Computed values

gaseous TeO (name: tellurium monoxide) was studied in PBE0-D3(BJ)//ωB97X-D3(BJ) (remark: this method's mean absolute error is over its lab check's limit), where its adiabatic EA equals 1.69 eV.
Within ωB97M-V//ωB97X-D3(BJ), gaseous CF2CHCF2 (remark: not checked against measurements) is found to have an adiabatic EA of 0.97 eV.
Within B2GP-PLYP-D3(BJ)//ωB97X-D3(BJ), gaseous PbH4 (name: lead tetrahydride) (remark: not checked against measurements; the ion is at best metastable) is found to have an adiabatic EA of -0.10 eV and a vertical detachment energy (VDE) of the anion of 1.36 eV.
Within r2SCAN-D4//ωB97X-D3(BJ), gaseous ZrClBr2 (name: dibromochlorozirconium) (remark: not checked against measurements; a ground state's spin is unsure) is found to have an adiabatic EA of 1.44 eV and a vertical detachment energy (VDE) of the anion of 1.70 eV.